DFT results

transition state for diffusion of O into the Al-terminated θ-CuAl2(001) surface, 5.5 O nm⁻² adsorbed layer with 4 atoms per cell, most weakly bound atom, between its lowest-energy site at depth 0 to 2.15 Å and that at depth 2.15 to 5 Å, other atoms of the layer left on the surface
functional: rev-vdW-DF2
max. host atom displacement (combined effect of all O in the cell): 0.77 Å
energy needed to deform the host lattice to accommodate all O atoms in the cell: 1.42 eV

zinc-blende SiGe (F-43m), interstitial W, an ordered alloy, in the lowest form on its migration path
functional: DFT-r2SCAN
remark: not checked against measurements
one third of the trace of the isotropic elastic dipole tensor, Tr(P)/3, in the 0 charge state (positive if the defect expands the lattice): 2.7 eV